a single Bi atom adsorbed on Cu(100) was studied in r2SCAN+rVV10 (remark: this method missed its lab check on barriers), where its hopping barrier along the easiest diffusion direction equals 0.552 eV and its adatom–substrate atom exchange barrier equals 1.046 eV.
Within RPBE, a single Hf adatom on Al(110) (remark: the same calculation in r2SCAN+rVV10 missed its lab check on barriers; the adatom is metastable, as it's lower once it enters or rearranges the surface; it may sink or react before it hops) is found to have a hopping barrier along the easiest diffusion direction of 1.886 eV.
a single Fe atom adsorbed on Mo(211) was studied in r2SCAN+rVV10 (remark: this method missed its lab check on barriers; the slab's magnetism may be an artefact), where its hopping barrier along the easiest diffusion direction equals 0.497 eV and its adatom–substrate atom exchange barrier equals 1.626 eV.
V/Ru(0001) (single adatom, 1 ML H in fcc hollows) was studied in r2SCAN+rVV10 (remark: this method missed its lab check on barriers), where its hopping barrier along the easiest diffusion direction equals 0.674 eV.